First-principles data

- Mn6SbO12 (#148): DFT-r2SCAN volume 10.4 Å³/atom
- Ta6W3Re (P21/m): DFT-r2SCAN volume 16.9 Å³/atom
- Sc3Tl (#221): DFT-r2SCAN volume 23.1 Å³/atom
- V2SiO5 (#141): r2SCANh volume 11.1 Å³/atom
- NaCeFe4As4 (Cmmm): DFT-r2SCAN volume 18.8 Å³/atom
- half-Heusler HfCoSb, spin polarization neglected: DFT-r2SCAN volume 18.3 Å³/atom
- CaPtSn (Pnma): DFT-r2SCAN volume 22.4 Å³/atom
- CaLa2SnO6 (R-3): DFT-r2SCAN volume 14.5 Å³/atom
- Ba3Pt (#148): DFT-r2SCAN volume 52.2 Å³/atom
- Ba2AlSi (Amm2): DFT-r2SCAN volume 34.8 Å³/atom
- LaPt7 (#225), spin polarization neglected: DFT-r2SCAN volume 16.9 Å³/atom
- Ho2Hf2O7 (#227): DFT-r2SCAN volume 12.8 Å³/atom